Simulation summary

Formula	Space group	Method	Longitudinal wave velocity of the polycrystalline aggregate [km s⁻¹]	Aggregate shear-wave velocity V_S [km s⁻¹]	Debye temperature from elastic wave velocities [K]
Rh7Pt	Fm-3m	PET-OMAD-S (machine-learned potential)	6.053	3.497	483.5